First-principles data

At the DFT (r2SCAN) level, V2SnPtS7Te (Cm) shows an electronic DOS in a window of about ±0.4 eV centered on the Fermi energy of 0.391 states/eV per atom, a spin polarization P close to the Fermi level of 42.52 %, a maximum local spin moment of 1.408 Bohr magnetons and a ΔH_mix relative to Sn3PtS7Te (R3m) and V3PtS7Te (R3m) of 30.73 meV per atom.

According to DFT (r2SCAN), neutral antisite Si on the Ge sublattice in GeSiC (P-3m1) (24-atom host supercell) has an electronic DOS in a window of about ±0.4 eV centered on the Fermi energy of 0.093 states/eV per atom.